DFT results

DD-PBE0 on HSE06 geometries gives the point defect Cu_Sn in rutile tin(IV) oxide in P4₂/mnm (charge 0, spin 3/2, about C2v symmetry, nucleus: Cu with 6 O at 1.92 to 2.08 Å, part of the defect and with the most spin) (remark: not checked against measurements; the ground state is unsure) a CQ(⁶³Cu) of -14.4 MHz. r2SCAN on HSE06 geometries gives S on O's site next to interstitial Cu in monoclinic HfO2 in P21/c (charge +2, spin 1/2, on the O site with 3 Hf at a mean 2.08 Å, about C1 symmetry, nucleus: Cu with 3 O at 1.91 to 1.95 Å, 1 S at 2.25 Å and 2 Hf at 2.60 to 2.61 Å, part of the defect and with the most spin) (remark: not checked against measurements) a CQ(⁶³Cu) of 8.85 MHz.